* Si_2Ge≡Ge• dangling bond with added F, near the SiO2/relaxed Si0.5Ge0.5(001) interface, 0.5 Å into the Si0.5Ge0.5 from interface 2: HSE06 (remark: one site in one model; shallow levels aren't counted; a lower structure may be missing) charge state stable throughout the band gap of Si0.5Ge0.5 0.00 e